First-principles data

Task: estimate the DFT (r2SCAN) result for an O atom (bonded to 2 In and 1 Zn; 3.50 Å from the defect) at interstitial H (charge -1; as a hydroxyl; nearest metals In at 2.6 Å, Zn at 2.7 Å, In at 2.7 Å, Ga at 3.0 Å and Ga at 3.1 Å) in low-density a-InGaZnO$_4$ model with ρ = 4.75 g·cm⁻³ (remark: not checked against measurements; a learned potential made the glass; metals trap two of the electrons, and in HSE06 such forms are almost never as stable as charge +1; without the cell's charged background, about 0.2 eV higher per unit of positive charge; with the core hole its sign may differ).
Answer: ΔE$_B$(O 1s, initial state) with respect to the pristine-film O average -0.16 eV and O 1s binding energy shift without final-state effects, relative to the same atom in the absence of the defect 0.02 eV